Computed values

[DFT (PBEsol)] InZr3Hf3 (space group P63/m), Sc atom occupying a Zr lattice site (Sc_Zr), 1 of 12 replaced: substitution energy = -0.1 eV
[PET-OMat-S (machine-learned potential)] Pd3Rh(100) surface (space group I4/mmm), 5.8 Å slab: surface energy = 1.7 J/m²
[DFT (r2SCAN)] BiSn2Sr2, slab cut parallel to the (110) plane, thickness ≈ 9 Å, indices referred to the ordered cell, Cd substituted for the outermost Sn (remark: doubtful): density of states within about 0.2 eV of the Fermi level = 0.532 states/eV per atom
[DFT (PBEsol)] PtCsF6(11-20) surface (space group R-3m), 12.0 Å slab: density of states within about 0.2 eV of the Fermi level = 1.764 states/eV per atom